[rev-vdW-DF2//r²SCAN+rVV10] 2×1-reconstructed clean Si(001) surface at +1.5% biaxial in-plane strain, neutral Al atom on Si's site, surface cell area 2.44 nm² (remark: r2SCAN+rVV10 missed its lab check; a bare dimer is flat rather than buckled in some state; includes a rearrangement of the surface; may include the trapping of the dopant's carrier; on this stretched face a flat dimer may be lower): segregation energy from layer 9 to layer 4 (beneath a dimer row), negative if favorable = -0.06 eV